DFT results

## antipolar orthorhombic (Pbca) Hf0.5Zr0.5O2 with Y on 6.25% of the cation sites, Ce on 3.12% of the cation sites and compensating vacancies on 1.56% of the O sites, stress-free, one quasi-random Zr15Hf14Y2CeO63 cell
r²SCAN+rVV10 results
remark: not checked against measurements
total energy relative to the ferroelectric orthorhombic phase (Pca21): -8.8 meV per formula unit